Task: estimate the r2SCAN+rVV10 result for ZrCoSi (Pnma) (+1.2% biaxial strain in the (010) plane).
Answer: average DOS within approximately ±0.4 eV of the Fermi level 0.657 states/eV per atom, strain energy per atom 4.129 meV/atom and avg. in-plane stress (+ = tension) 3.696 GPa

Task: estimate the r2SCAN meta-GGA result for Te2SeSO8 (Cm) (+1% uniaxial strain along [010], other dimensions held).
Answer: hole conductivity effective mass (directional harmonic mean) 3.406 m_0, strain energy per atom 0.890 meV/atom and uniaxial stress (+ tensile, − compressive) 2.281 GPa

Q: What does r2SCAN meta-GGA give for Ca2LaPt2PdGa3 (Amm2) (remark: doubtful: the k-mesh, or the interpolation on it, may be too coarse)?
A: The a-axis lattice constant is 4.120 angstrom, the b-axis lattice constant is 12.49 angstrom and the c is 7.162 angstrom.

Task: estimate the vdW-DF-cx result for Ca4TeSF4 (Cmmm).
Answer: computed lowest direct band-gap energy E_dir 2.723 eV

Q: What does PBEsol+DMFT give for Sr2TiNbO6 (Fm-3m)?
A: The largest screened d-shell local moment in the paramagnetic phase is 0.157 μB, the highest instantaneous on-site magnetic moment of the d electrons is 1.433 μB and the quasiparticle mass renormalisation is 1.233.

Task: estimate the vdW-DF-cx result for C26H16Te2 (P2/c).
Answer: me* 7.52 m_0

Q: What does ωB97X give for LaY4ScO9 (Cm)?
A: The computed bandgap is 10.57 eV.

Q: What does PBEsol+DMFT give for InNi3Sn3 (Cm)?
A: The largest screened d-shell local moment in the paramagnetic phase is 0.052 μB, the highest instantaneous on-site magnetic moment of the d electrons is 0.966 μB and the quasiparticle mass renormalisation is 1.169.

Task: estimate the r2SCAN+rVV10 result for C9H5N (P-1) (-1.5% biaxial strain in the (010) plane).
Answer: computed bandgap 3.03 eV

Task: estimate the r2SCAN meta-GGA result for In5GaP6 (P3m1).
Answer: V/N 24.8 Å^3/atom

Task: estimate the SOGGA11 result for Sr2Fe2O5 (Pbcm) (+1.6% uniaxial strain along [010]).
Answer: net magnetization 0.93 μB per atom

Task: estimate the GGA-PBEsol result for UWB4 (Cmmm) (+3% biaxial strain in the (001) plane, other dimensions held) (remark: doubtful).
Answer: net magnetization 0.17 μB per atom

Q: What does r2SCAN meta-GGA give for CdGePSb (I2_12_12_1)?
A: The computed lowest direct band-gap energy E_dir is 0.175 eV.

Task: estimate the r2SCAN+D4 result for LaAlP2O6 (R-3m) (remark: doubtful).
Answer: me* 8.68 m_0

Task: estimate the r2SCAN meta-GGA result for Li2CN2 (I4/mmm).
Answer: me* 0.73 m_0

Q: What does r2SCAN meta-GGA give for CrAs2 (Pnnm) (spins parallel)?
A: The net magnetization is 0.67 μB per atom.